First-principles data

[PBE] Al3PAs2 in Imm2, orthorhombic, neutral P vacancy defect, simulation box of 30 atoms: total magnetization of the cell = 1 Bohr magnetons, highest spin moment of any atom = 0.080 Bohr magnetons
[PBE] rock-salt HfN(001) surface, 11.2 Å slab (remark: doubtful: it includes the strain energy of another functional's geometry): surface energy = 1.41 J/m2